DFT results

gas-phase ion-pair formation e⁻ + Rh(MeCp)(C4H6) → Rh(C4H6)⁺ + MeCp⁻ + e⁻, ligand: butadiene
functional: ωB97M-V//ωB97X-D3(BJ)
remark: not checked against measurements
0 K thermochemical threshold energy: 8.85 eV

clean (110) surface of molybdenum, reaction Ru(tmm)(CO)3 → C7H5O3Ru* + H* (by C-H scission; Ru(tmm)(CO)3 = tricarbonyl(trimethylenemethane)ruthenium) at a full inhibitor layer of acetic acid (bound by AcOH → C2H3O* + O* + ½ H2; 3.9 per nm²), less one molecule per cell,, 1.54 nm² cell
functional: r2SCAN+rVV10
remark: not checked against measurements; no path to this product was searched
ΔE$_{r}$ for forming the adsorbed products from the non-interacting reactants: -0.87 eV

tetragonal (P42/nmc) HfO2 with Mg on 6.25% of the cation sites and compensating vacancies on 3.12% of the O sites, clamped to the polar phase's (111) plane at 0% biaxial strain, in its own lowest orientation, one quasi-random Hf30Mg2O62 cell
functional: DFT-LDA
remark: not checked against measurements; the tetragonal cell is distorted, and is tetragonal only on average
shortest pseudocubic lattice parameter: 4.999 Å
median of the three pseudocubic lattice parameters: 5.027 Å
longest cell edge in the pseudocubic setting: 5.067 Å

clean TiN (100) facet, reaction Ru(tmm)(CO)3 → Ru(tmm)(CO)2* + CO* (Ru(tmm)(CO)3 = tricarbonyl(trimethylenemethane)ruthenium) at a full inhibitor layer of acetic acid (bound by AcOH → C2H3O2* + ½ H2; 5.6 per nm²), 1.78 nm² cell, gas at 10 Pa
functional: transition-state theory on optB88-vdW//r2SCAN+rVV10
remark: not checked against measurements; from a constrained structure, not a true saddle; its electronic state is in doubt; with estimated vibrations
activation energy for reaction out of the adsorbed state from the Arrhenius equation at 250 °C: 3.34 eV
log10 of the forward rate constant from the adsorbed state (s⁻¹) at 250 °C: -20.9
decadic logarithm of the reaction probability per incident molecule at 250 °C: -33.6

amorphous SiO$_{2}$ with a methylated surface, used as a model of SiOCH, having 2.8 Si-CH$_{3}$ and 1.4 OH per square nanometer, reaction O-H* + BCl3 → O-BCl2* + HCl, 1.45 nm² cell
functional: optB88-vdW//r2SCAN+rVV10
remark: not checked against measurements; one patch of a glass that a learned potential made; the slab may have a lower form
ΔE$_{r}$ for forming the adsorbed products from the non-interacting reactants: -0.92 eV
overall reaction energy, separated reactants to separated products: -0.74 eV
reaction energy for desorption of the gaseous product: 0.18 eV

CNH(a) → CN(a) + H(a) on the Cu(111) facet
functional: rev-vdW-DF2
remark: this method missed its lab check
E$_{TS}$ − E$_{IS}$, with the adsorbed reactant as initial state: 0.97 eV

SiC (carborundum) (P6$_{3}$mc, hexagonal), hydrogen interstitial at the 30-degree C-core basal-plane Shockley partial, 4H polytype, Burgers vector 1/3⟨1-100⟩, line along ⟨11-20⟩, glide plane (0001), core structure: glide set, with its core atoms paired along the line, one defect per 12.3 Å of line
functional: HSE06 on r2SCAN geometries
remark: the same calculation in r2SCAN missed its lab check in Si; the core shifts or is rebuilt, so it depends on the defects' spacing
dislocation binding energy with the Fermi level at the middle of the band gap, positive if attractive, defect charge +1 in the bulk and 0 at the dislocation core: 2.51 eV
binding energy to the dislocation in charge state -1 (positive = attractive): 2.80 eV

amorphous InGaZnO4, Ga atom (bonded to 4 O and 1 H; to 4 O without the defect; 1.87 Å from the defect) at interstitial H (charge -1; as H on metal; nearest metals Ga at 1.9 Å, In at 1.9 Å, Ga at 3.2 Å, Ga at 3.2 Å and Ga at 3.4 Å)
functional: r²SCAN
remark: not checked against measurements; a learned potential made the glass; usually not the lowest form at this charge; includes a lasting rearrangement of the glass; without the cell's charged background, about 0.2 eV higher per unit of positive charge; with the core hole its sign may differ
initial-state Ga 1s core-level binding energy shift relative to the Ga average in the defect-free film: -0.09 eV
Ga 1s BE shift (initial state only, same atom, defective minus pristine): -0.07 eV